DFT results

When the C_Si defect in beta-trisilicon tetranitride in P63/m (uncharged) is calculated with GGA-PBEsol (remark: its small supercell probably lowers the symmetry), the C self-force constant along the softest principal axis is 24.3 eV/Å², the intermediate principal on-site spring constant k_mid of carbon is 25.9 eV/Å² and the C self-force constant along the stiffest principal axis is 27.6 eV/Å². We ran r²SCAN on the C_Al defect in alpha-aluminum(III) oxide (neutral charge state, spin S = 1/2, off-site relaxation of carbon) and found that its C self-force constant along the softest principal axis is 14.9 eV/Å², its intermediate principal on-site spring constant k_mid of carbon is 39.0 eV/Å² and its C self-force constant along the stiffest principal axis is 39.0 eV/Å².